First-principles data

| compound | space group | functional | colour CIELAB (L*) | colour CIELAB (a*) | colour CIELAB (b*) | colour CIELAB (C*) |
|---|---|---|---|---|---|---|
| TaRhGe | Pnma | r²SCAN | 78 | -2 | 4 | 4 |
| Sn3BiBa4O12 | Im-3m | r²SCAN | 43 | 6 | -7 | 9 |